Simulation summary

## ordered Mo0.25W0.75 [Immm], +1% (010) biaxial strain
EAM (force field) results
V/N: 16.1 Å³ per atom

## MoRu2 intermetallic [I4/mmm]
hybrid DFT (HSE06) results
remark: doubtful: it includes the strain energy of another functional's geometry
E_f: 0.15 eV per atom